Calculated properties

## amorphous SiO2 between W(110) electrodes with 1.8 more O per nm², O atom (bonded to 1 Si at 1.67 Å and 1 W at 1.91 Å with an angle of 103°; 2.1 Å into the amorphous SiO2 from the electrode's outer plane) in a stack
LAK ΔSCF on r²SCAN geometries results
remark: atoms' shifts narrowly missed their lab check; one small model of the interface; the stack has a lower, rebuilt form; the shift's zero is unsure by a few tenths of an eV
O 1s XPS chemical shift referenced to the average binding energy of amorphous SiO₂ sites 3 to 5.5 Å from the metal: -2.62 eV

## baddeleyite-type HfO₂, Ca dopant on a Hf site neighboring a N dopant on an O site, charge +1, at a 3-fold site of O, C1 symmetry, atom: the defect's N, with 1 O, 2 Hf and 1 Ca as neighbours
DFT-r2SCAN results
highest single-atom vibrational wavenumber with all other atoms frozen: 1032 cm-1
middle principal Einstein frequency of the atom with the rest of the lattice held fixed: 404 cm-1
Einstein-oscillator wavenumber ν̃_E for one atom vibrating along its axis of smallest force constant in an otherwise rigid lattice: 291 cm-1

## pristine Mo(110), reaction Mo(CO)6 → Mo(CO)5* + CO* at a full inhibitor layer of pivalic acid (bound by tBuCOOH → C5H9O* + O* + ½ H2; 2.6 per nm²), A = 1.54 nm², P = 10 Pa
transition-state theory on r²SCAN+rVV10 results
remark: not checked against measurements; with estimated vibrations
log₁₀ of the Arrhenius prefactor for the surface reaction starting from the adsorbed state, in s⁻¹, at 250 °C: 9.0
log10 of the rate constant from the adsorbed state in s⁻¹ at 250 °C: -14.4

## anatase (TiO₂), Ga dopant on a Ti site
DFT-r2SCAN results
remark: this charge state isn't settled
gallium Bader net charge at a total defect charge of +3: 2.03 e
gallium Bader net charge at a total defect charge of +2: 2.04 e
gallium Bader net charge at a total defect charge of -1: 2.07 e